{"compound": "trigonal Hg2SbBr", "space_group": "P3m1, trigonal", "system": "on the lattice of Hg2BiBr", "method": "PBEsol+D3(BJ)", "DOS near EF (about ±0.2 eV) [states/eV per atom]": 0.426, "mean Fermi velocity ⟨vF⟩ [10⁵ m/s]": 6.184}
{"compound": "rhombohedral NbMoCN", "space_group": "R3m, rhombohedral", "method": "GGA-PBE", "DOS near EF (about ±0.2 eV) [states/eV per atom]": 0.396, "mean Fermi velocity ⟨vF⟩ [10⁵ m/s]": 5.196}
{"compound": "fluorite-type CoSi2", "space_group": "Fm-3m, cubic", "system": "+2% biaxial strain in the (001) plane, other dimensions held", "method": "r²SCAN", "DOS near EF (about ±0.2 eV) [states/eV per atom]": 0.328, "mean Fermi velocity ⟨vF⟩ [10⁵ m/s]": 7.845}
{"compound": "trigonal ordered Sn0.125Si0.875", "space_group": "P3m1, trigonal", "system": "+3.6% uniaxial strain along [0001]", "method": "r²SCAN", "DOS near EF (about ±0.2 eV) [states/eV per atom]": 0.090, "strain energy per atom [meV atom⁻¹]": 16.35, "tension-positive uniaxial stress [GPa]": 6.499}
{"compound": "trigonal CrMoN2", "space_group": "P-3m1, trigonal", "method": "GGA-PBE", "remark": "doubtful", "DOS near EF (about ±0.2 eV) [states/eV per atom]": 0.680, "mean Fermi velocity ⟨vF⟩ [10⁵ m/s]": 4.375}
{"compound": "hexagonal HfZrWC", "space_group": "P-6m2, hexagonal", "system": "-1% uniaxial strain along [0001]", "method": "RPBE", "DOS near EF (about ±0.2 eV) [states/eV per atom]": 0.886, "strain energy per atom [meV atom⁻¹]": 1.088, "tension-positive uniaxial stress [GPa]": -2.263}
{"compound": "3R-NbSe2", "system": "-4.5% biaxial strain in the (0001) plane", "method": "AM05", "DOS near EF (about ±0.2 eV) [states/eV per atom]": 0.843, "mean Fermi velocity ⟨vF⟩ [10⁵ m/s]": 2.535}
{"compound": "orthorhombic TiTaSiGe", "space_group": "Pmmm, orthorhombic", "method": "LDA", "DOS near EF (about ±0.2 eV) [states/eV per atom]": 0.479}
{"compound": "hexagonal YGaTl", "space_group": "P-62m, hexagonal", "method": "GGA-PBE", "DOS near EF (about ±0.2 eV) [states/eV per atom]": 0.649}
{"compound": "hcp Rh", "space_group": "P6_3/mmc, hexagonal", "method": "TPSS", "DOS near EF (about ±0.2 eV) [states/eV per atom]": 1.752}
{"compound": "hexagonal TiReTe4", "space_group": "P-6m2, hexagonal", "system": "at 4 GPa", "method": "r2SCAN+rVV10", "DOS near EF (about ±0.2 eV) [states/eV per atom]": 0.651}
{"compound": "orthorhombic CoAgCu2", "space_group": "Pmm2, orthorhombic", "system": "-1.6% uniaxial strain along [001]", "method": "AM05", "DOS near EF (about ±0.2 eV) [states/eV per atom]": 0.911, "mean Fermi velocity ⟨vF⟩ [10⁵ m/s]": 2.864, "near-EF spin polarization [%]": -62.56, "maximum local spin moment [μB]": 1.498, "strain energy per atom [meV atom⁻¹]": 1.661, "tension-positive uniaxial stress [GPa]": -2.494}
{"compound": "Ti3HfCP3", "space_group": "R3m", "method": "GGA-PBE", "DOS near EF (about ±0.2 eV) [states/eV per atom]": 0.482}
{"compound": "Sn4SiGe5", "space_group": "Imm2", "system": "-1.5% uniaxial strain along [010]", "method": "GGA-PBE", "DOS near EF (about ±0.2 eV) [states/eV per atom]": 0.099, "strain energy per atom [meV atom⁻¹]": 1.533, "tension-positive uniaxial stress [GPa]": -1.110}
{"compound": "tetragonal MnCo4Ni3", "space_group": "P-4m2, tetragonal", "system": "+3% biaxial strain in the (100) plane, other dimensions held", "method": "GGA-PBEsol", "DOS near EF (about ±0.2 eV) [states/eV per atom]": 0.941, "near-EF spin polarization [%]": -50.39, "maximum local spin moment [μB]": 3.226, "strain energy per atom [meV atom⁻¹]": 25.02, "mean in-plane stress σ∥ (positive = tensile) [GPa]": 11.92}
{"compound": "monoclinic ZrPdTe4", "space_group": "P2/m, monoclinic", "method": "WC", "DOS near EF (about ±0.2 eV) [states/eV per atom]": 0.556}